Calculated properties

crystal; space group; theory; remark; result
Ba₃Ho₂WO₉; P3̄m1, trigonal; r2SCAN shifted to the HSE06 gap; 4f levels left out; "energy at which direct absorption first reaches 1 per micrometre 4.13 eV; calculated absorption edge offset above E_g 0.26 eV; energy at which direct absorption first reaches 10 per micrometre 4.59 eV; absorption coefficient at 589 nm from direct transitions 0.00 per μm; ideal solar cell efficiency η (thickness L = 0.5 μm, direct absorption) 0.0 %"
Cs₅AuPoO₂; P4/mmm, tetragonal; r2SCAN+rVV10; -; "per-atom electron population of the occupied Cs(5p) states 5.9; mean energy of the filled cesium 5p states measured from the valence band edge -9.15 eV; per-atom electron population of the occupied Au(5d) states 9.4; mean energy of the filled gold 5d states measured from the valence band edge -3.62 eV; per-atom electron population of the occupied Po(6p) states 5.3; mean energy of the filled polonium 6p states measured from the valence band edge -1.10 eV"
WMo₃Se₂S₆; P6̄m2, hexagonal; HSE06; -; "calculated minimum direct band gap 1.06 eV; calculated band gap with SOC 0.77 eV; calculated E_g^dir (with SOC) 0.77 eV"
Sc₅Si₂As; I4/mcm, tetragonal; r2SCAN; metallic, and in good metals electrons carry most of the heat; "Pugh's ratio B/G 1.69; longitudinal elastic wave velocity (v_l) 6.48 km/s; speed of sound (transverse waves) 3.73 km/s; mean sound speed 4.14 km/s; θ_Debye 458 K; κ_L,min 1.1 W/(m K)"
Si₂Se; Cmcm, orthorhombic; r2SCAN+rVV10; -; "CIELAB lightness 63; redness (a*) 0.00; CIELAB b* -1; metric chroma C*_ab 1"
Na₃Ag₃CuF₈; C2/m, monoclinic; r2SCAN shifted to the HSE06 gap; -; "refractive index at 589 nm nearly normal to the bc plane 1.55; refractive index along the b axis at 589 nm 1.56; n(589 nm) at 9° from c 1.57"
AgTiS₂; R3̄m, rhombohedral; r2SCAN; -; "ε′(633 nm) 1.7; imaginary permittivity ε″ at 633 nm 7.5"
Ca₂NiCu₃Sb₄; P4̄m2, tetragonal; r2SCAN; -; "reflectivity at 450 nm 49 %; reflectivity at 550 nm 44 %; reflectivity at 633 nm 37 %; reflectivity at 650 nm 38 %"
RaGe₇P₁₂; R3̄, rhombohedral; r2SCAN; -; "P–P nearest-neighbor distance 2.19 angstrom; closest Ge–P contact distance 2.30 angstrom; closest Ra–P contact distance 3.58 angstrom"
Pd3CuSb; P21/m; r2SCAN; -; "ε_2 at 0.5 eV excluding the intraband (Drude) term 89; ε_2 at 0.75 eV excluding the intraband (Drude) term 56; ε_2 at 1 eV excluding the intraband (Drude) term 34; ε_2 at 1.25 eV excluding the intraband (Drude) term 28; ε_2 at 1.5 eV excluding the intraband (Drude) term 24; ε_2 at 2 eV excluding the intraband (Drude) term 17"
scandium(III) sulfide; C2/m, monoclinic; r2SCAN; -; 46 component of the elastic stiffness tensor in Voigt notation 5.6 GPa
CoV₂Se₄; C2/m, monoclinic; r2SCAN; -; "unsigned quadrupole coupling constant (QCC) of V 3.57 MHz; highest nuclear quadrupole resonance frequency of vanadium 0.749 MHz"
SrYMn₂O₆; Pmn2₁, orthorhombic; r2SCAN+U; -; DOS(E_F) 0.14 per eV per atom
Rb₂Mg₂InCl₇; I4/mmm, tetragonal; r2SCAN+rVV10; -; "closest Mg–Cl contact distance 2.47 angstrom; closest Rb–Cl contact distance 3.24 angstrom; closest In–Cl contact distance 3.47 angstrom"
AcCrAsO₆; C2, monoclinic; r2SCAN+U; -; "closest As–O contact distance 1.82 angstrom; closest Cr–O contact distance 1.84 angstrom; closest Ac–O contact distance 2.50 angstrom"
VMo₂Al; P4₂/mmc, tetragonal; r2SCAN; -; cell volume per atom 15 A^3/atom